Calculated properties

When Sc12V8C19 in R-3m is calculated with LDA, the shear modulus is 141 GPa and the Young's modulus is 345 GPa. When NaW5ReAsTe7 in P1 is calculated with r²SCAN, the shear modulus is 18 GPa and the Young's modulus is 48 GPa. We ran r²SCAN on HfNbS3 in C2/m and found that its shear modulus is 54 GPa and its Young's modulus is 128 GPa. We ran r²SCAN on NdCu3Ni4O12 (neodymium copper nickel oxide) in R-3, No. 148 and found that its shear modulus is 64 GPa and its Young's modulus is 173 GPa. We ran r2SCAN+U on NiPdF6 in R-3 and found that its shear modulus is 35 GPa and its Young's modulus is 85 GPa. We ran r²SCAN on Nb<sub>15</sub>O<sub>37</sub> in C2/m and found that its shear modulus is 66 GPa and its Young's modulus is 175 GPa. When ScGaAl2O6 in Pna21 is calculated with r²SCAN, the shear modulus is 72 GPa and the Young's modulus is 191 GPa. When InAlN<sub>2</sub> in Pmc2<sub>1</sub> is calculated with r2SCAN+rVV10, the shear modulus is 85 GPa and the Young's modulus is 218 GPa. We ran r²SCAN on YZr2CN2 in P4/nmm and found that its shear modulus is 158 GPa and its Young's modulus is 381 GPa. We ran r²SCAN on In14Hf7Zr13N30 in Pm and found that its shear modulus is 61 GPa and its Young's modulus is 156 GPa. We ran r²SCAN on MgRe<sub>2</sub>N<sub>4</sub> in P6<sub>3</sub>/mmc and found that its shear modulus is 56 GPa and its Young's modulus is 153 GPa. When ZnGa<sub>2</sub>GeN<sub>4</sub> in P-42m is calculated with r²SCAN, the shear modulus is 108 GPa and the Young's modulus is 274 GPa. We ran r²SCAN on Ca<sub>9</sub>Mg<sub>4</sub>Sb<sub>9</sub> in Pbam and found that its shear modulus is 22 GPa and its Young's modulus is 56 GPa. We ran r2SCAN+U on Ni5O8 in R-3m and found that its shear modulus is 75 GPa and its Young's modulus is 189 GPa. When CuSi<sub>2</sub>N<sub>3</sub> in Cmc2<sub>1</sub> is calculated with r²SCAN, the shear modulus is 103 GPa and the Young's modulus is 247 GPa. When Zn2ScTe4 in C2/m is calculated with r2SCAN+rVV10, the shear modulus is 19 GPa and the Young's modulus is 49 GPa. When Ba2Sc6C3Te6 in P-31m is calculated with r²SCAN, the shear modulus is 20 GPa and the Young's modulus is 54 GPa. We ran r²SCAN on PdPt5 in P4/mmm and found that its shear modulus is 57 GPa and its Young's modulus is 159 GPa. When Sc<sub>2</sub>Hf<sub>3</sub>B<sub>2</sub>C<sub>4</sub> in R-3m is calculated with r²SCAN, the shear modulus is 165 GPa and the Young's modulus is 392 GPa. We ran r2SCAN+D4 on tsumoite (bismuth monotelluride) and found that its shear modulus is 18 GPa and its Young's modulus is 44 GPa. When BaBiO3 in P-1 is calculated with GGA-PBEsol, the shear modulus is 39 GPa and the Young's modulus is 102 GPa. We ran r²SCAN on Be2GeO4 in R-3 and found that its shear modulus is 88 GPa and its Young's modulus is 225 GPa. When CuTcO<sub>4</sub> in R-3 is calculated with r2SCAN+U+rVV10, the shear modulus is 6 GPa and the Young's modulus is 15 GPa. We ran r²SCAN on CaRh<sub>2</sub>P in Cmcm and found that its shear modulus is 61 GPa and its Young's modulus is 159 GPa.